| crystal | space group | functional | remark | energy of mixing from ZnInF5 and HgInF5 in the C2/c structure [meV/atom] |
|---|---|---|---|---|
| ZnHgIn2F10 | P-1 | PBEsol | doubtful: the cell and its end members may not have kept one structure | 19.57 |